DFT results

We ran DFT-LDA on monoclinic Pb3GeSe4 [C2/m] (remark: doubtful: it includes the strain energy of another functional's geometry) and found that its enthalpy of formation is -0.26 eV/atom. We ran mBEEF on monoclinic yttrium scandium telluride (YScTe4) [C2/c] (remark: doubtful: it includes the strain energy of another functional's geometry) and found that its enthalpy of formation is -1.20 eV/atom.